| Crystal | Symmetry | System | Functional | Remark | CQ(⁹¹Zr) [MHz] |
|---|---|---|---|---|---|
| monoclinic ZrO₂ | P2₁/c | Cl_{O}–Ga_{Zr} pair, charge -1, spin 1/2, on the O site with 3 Zr at a mean 2.09 Å, about C1 symmetry, nucleus: Zr with 7 O at 2.03 to 2.32 Å, 3.97 Å from the atom with the most spin | DD-PBE0 on HSE06 geometries | not checked against measurements; this charge is never the stable one | -30.7 |